With r2SCAN+D3(BJ), we obtain for TeSe2 [C2] a ΔE_mix vs. P3121 Se and P3121 Te of -14.02 meV per atom.